We ran detailed balance with unit sticking on r²SCAN+rVV10//rev-vdW-DF2 on N2 adsorbed on Al/Rh-terminated RhAl(110) (remark: the same calculation in rev-vdW-DF2 missed its lab check on binding energies) and found that its lg(k_des/s⁻¹) at T = 200 °C is 9.0, its lg(k_des/s⁻¹) at T = 300 °C is 10.0 and its lg(k_des/s⁻¹) at T = 400 °C is 10.7.
We ran detailed balance with unit sticking on RPBE//rev-vdW-DF2 on MoCp(CO)2(NO) adsorbed on Mo(111) (remark: the same calculation in rev-vdW-DF2 missed its lab check on binding energies) and found that its lg(k_des/s⁻¹) at T = 200 °C is -8.4, its lg(k_des/s⁻¹) at T = 300 °C is -3.4 and its lg(k_des/s⁻¹) at T = 400 °C is 0.1.
When MoF5(ads) on hex. MoSi2(10-11) (Si-term.) is calculated with detailed balance with unit sticking on r²SCAN+rVV10//rev-vdW-DF2 (remark: the same calculation in rev-vdW-DF2 missed its lab check on binding energies; the surface itself rearranges), the lg(k_des/s⁻¹) at T = 200 °C is -11.8, the lg(k_des/s⁻¹) at T = 300 °C is -6.4 and the lg(k_des/s⁻¹) at T = 400 °C is -2.7.
We ran detailed balance with unit sticking on rev-vdW-DF2 on adsorbed CH2CHCHCH2 on Rh(111) (remark: this method missed its lab check on binding energies) and found that its lg(k_des/s⁻¹) at T = 200 °C is -6.1, its lg(k_des/s⁻¹) at T = 300 °C is -1.9 and its lg(k_des/s⁻¹) at T = 400 °C is 1.0.
When adsorbed BH2F on W(110) is calculated with detailed balance with unit sticking on r²SCAN+rVV10//rev-vdW-DF2 (remark: the same calculation in rev-vdW-DF2 missed its lab check on binding energies), the lg(k_des/s⁻¹) at T = 200 °C is -9.9, the lg(k_des/s⁻¹) at T = 300 °C is -5.2 and the lg(k_des/s⁻¹) at T = 400 °C is -2.0.
When SiBr3Cl* on Si-terminated TiSi2(021) (C49 phase, cell with a < c < b) is calculated with detailed balance with unit sticking on optB88-vdW//rev-vdW-DF2 (remark: the same calculation in rev-vdW-DF2 missed its lab check on binding energies), the lg(k_des/s⁻¹) at T = 200 °C is 11.7, the lg(k_des/s⁻¹) at T = 300 °C is 12.6 and the lg(k_des/s⁻¹) at T = 400 °C is 13.1.
When surface-bound HCHO on IrSi (011) in the b < a < c axis setting, Si-terminated is calculated with detailed balance with unit sticking on optB88-vdW//rev-vdW-DF2 (remark: the same calculation in rev-vdW-DF2 missed its lab check on binding energies), the lg(k_des/s⁻¹) at T = 200 °C is -0.6, the lg(k_des/s⁻¹) at T = 300 °C is 2.5 and the lg(k_des/s⁻¹) at T = 400 °C is 4.6.
When WF3 adsorbed on Si-terminated tetragonal WSi2(112) is calculated with detailed balance with unit sticking on rev-vdW-DF2 (remark: this method missed its lab check on binding energies; some starts fell apart, so it may be short-lived), the lg(k_des/s⁻¹) at T = 200 °C is -23.7, the lg(k_des/s⁻¹) at T = 300 °C is -16.4 and the lg(k_des/s⁻¹) at T = 400 °C is -11.3.
We ran detailed balance with unit sticking on optB88-vdW//rev-vdW-DF2 on adsorbed CH3CH2CH3 on Ir(211) (remark: the same calculation in rev-vdW-DF2 missed its lab check on binding energies) and found that its lg(k_des/s⁻¹) at T = 200 °C is 9.4, its lg(k_des/s⁻¹) at T = 300 °C is 10.4 and its lg(k_des/s⁻¹) at T = 400 °C is 11.1.
We ran detailed balance with unit sticking on rev-vdW-DF2 on the Al(acac)(CH3)2 adsorbate on the (0001) facet of ruthenium (acac: acetylacetonate) (remark: this method missed its lab check on binding energies; a pose with a barely broken bond is lower; some starts fell apart, so it may be short-lived) and found that its lg(k_des/s⁻¹) at T = 200 °C is -3.2, its lg(k_des/s⁻¹) at T = 300 °C is 1.0 and its lg(k_des/s⁻¹) at T = 400 °C is 4.0.
We ran detailed balance with unit sticking on optB88-vdW//rev-vdW-DF2 on CH3CH(CH3)NCH2 on Si-terminated CoSi2(111) (remark: the same calculation in rev-vdW-DF2 missed its lab check on binding energies) and found that its lg(k_des/s⁻¹) at T = 200 °C is 3.5, its lg(k_des/s⁻¹) at T = 300 °C is 6.1 and its lg(k_des/s⁻¹) at T = 400 °C is 7.9.
We ran detailed balance with unit sticking on rev-vdW-DF2 on Br adatom on Al-terminated Al3Ti(110) (remark: this method missed its lab check on binding energies) and found that its lg(k_des/s⁻¹) at T = 200 °C is -20.0, its lg(k_des/s⁻¹) at T = 300 °C is -14.1 and its lg(k_des/s⁻¹) at T = 400 °C is -10.0.
We ran detailed balance with unit sticking on rev-vdW-DF2 on Al(N(CH3)2)2Cl adsorbed on Al/Sc-terminated Al3Sc(111) (remark: this method missed its lab check on binding energies) and found that its lg(k_des/s⁻¹) at T = 200 °C is -2.5, its lg(k_des/s⁻¹) at T = 300 °C is 1.3 and its lg(k_des/s⁻¹) at T = 400 °C is 3.9.
We ran detailed balance with unit sticking on rev-vdW-DF2 on AlH2(acac) adsorbed on Al-terminated θ-CuAl2(001) (acac: acetylacetonate) (remark: this method missed its lab check on binding energies; the surface itself rearranges) and found that its lg(k_des/s⁻¹) at T = 200 °C is -3.5, its lg(k_des/s⁻¹) at T = 300 °C is 0.6 and its lg(k_des/s⁻¹) at T = 400 °C is 3.4.
When iPr-dad adsorbed on Al/Co-terminated CoAl(110) (iPr-dad: 1,4-diisopropyl-1,4-diazabutadiene) is calculated with detailed balance with unit sticking on rev-vdW-DF2 (remark: this method missed its lab check on binding energies), the lg(k_des/s⁻¹) at T = 200 °C is -14.0, the lg(k_des/s⁻¹) at T = 300 °C is -8.1 and the lg(k_des/s⁻¹) at T = 400 °C is -4.0.
When CH3OH on δ-Ni2Si(100), Ni-terminated, in the b < a < c axis setting is calculated with detailed balance with unit sticking on RPBE//rev-vdW-DF2 (remark: the same calculation in rev-vdW-DF2 missed its lab check on binding energies), the lg(k_des/s⁻¹) at T = 200 °C is 13.3, the lg(k_des/s⁻¹) at T = 300 °C is 13.7 and the lg(k_des/s⁻¹) at T = 400 °C is 13.9.
When Al(CH2CHCH2)(C2H5)2(ads) on IrAl(110) with Al/Ir termination is calculated with detailed balance with unit sticking on optB88-vdW//rev-vdW-DF2 (remark: the same calculation in rev-vdW-DF2 missed its lab check on binding energies), the lg(k_des/s⁻¹) at T = 200 °C is -8.6, the lg(k_des/s⁻¹) at T = 300 °C is -3.6 and the lg(k_des/s⁻¹) at T = 400 °C is 0.0.
We ran detailed balance with unit sticking on rev-vdW-DF2 on Al(C2H5)3 adsorbed on Al-terminated γ-TiAl(110) (remark: this method missed its lab check on binding energies; some starts fell apart, so it may be short-lived) and found that its lg(k_des/s⁻¹) at T = 200 °C is 7.3, its lg(k_des/s⁻¹) at T = 300 °C is 9.3 and its lg(k_des/s⁻¹) at T = 400 °C is 10.7.
We ran detailed balance with unit sticking on rev-vdW-DF2 on CH3CH2CH3* on NiSi(010) (Ni/Si termination, cell with b < a < c) (remark: this method missed its lab check on binding energies) and found that its lg(k_des/s⁻¹) at T = 200 °C is 12.1, its lg(k_des/s⁻¹) at T = 300 °C is 12.5 and its lg(k_des/s⁻¹) at T = 400 °C is 12.8.
We ran detailed balance with unit sticking on optB88-vdW//rev-vdW-DF2 on CO2 adsorbed on CsCl-type RuSi(110) with Ru/Si termination (remark: the same calculation in rev-vdW-DF2 missed its lab check on binding energies) and found that its lg(k_des/s⁻¹) at T = 200 °C is 11.9, its lg(k_des/s⁻¹) at T = 300 °C is 12.1 and its lg(k_des/s⁻¹) at T = 400 °C is 12.3.
We ran detailed balance with unit sticking on r²SCAN+rVV10//rev-vdW-DF2 on Ni(dmap)2 adsorbed on Al/Ni-terminated NiAl(110) (dmap: 1-dimethylamino-2-propoxide) (remark: the same calculation in rev-vdW-DF2 missed its lab check on binding energies) and found that its lg(k_des/s⁻¹) at T = 200 °C is -8.2, its lg(k_des/s⁻¹) at T = 300 °C is -3.8 and its lg(k_des/s⁻¹) at T = 400 °C is -0.7.
When adsorbed NH3 on Ni(111) is calculated with detailed balance with unit sticking on optB88-vdW//rev-vdW-DF2 (remark: the same calculation in rev-vdW-DF2 missed its lab check on binding energies), the lg(k_des/s⁻¹) at T = 200 °C is 5.7, the lg(k_des/s⁻¹) at T = 300 °C is 7.3 and the lg(k_des/s⁻¹) at T = 400 °C is 8.4.
When SiCl4(ads) on Ti5Si3(0001) with Si/Ti termination is calculated with detailed balance with unit sticking on r²SCAN+rVV10//rev-vdW-DF2 (remark: the same calculation in rev-vdW-DF2 missed its lab check on binding energies; run without spin, with rev-vdW-DF2's change with spin added; the program warned about an electronic state; some starts fell apart, so it may be short-lived), the lg(k_des/s⁻¹) at T = 200 °C is -7.9, the lg(k_des/s⁻¹) at T = 300 °C is -3.8 and the lg(k_des/s⁻¹) at T = 400 °C is -0.9.
When CH3CH2CH3 adsorbed on the N termination of epsilon-TaN(10-11) is calculated with detailed balance with unit sticking on rev-vdW-DF2 (remark: this method missed its lab check on binding energies), the lg(k_des/s⁻¹) at T = 200 °C is 9.1, the lg(k_des/s⁻¹) at T = 300 °C is 10.2 and the lg(k_des/s⁻¹) at T = 400 °C is 11.0.